Rb₂PuO₂Cl₄ (#12), biaxial ε∥ = +2.4%, (001) plane
functional: hybrid DFT (HSE06)
net moment: 0.22 μB per atom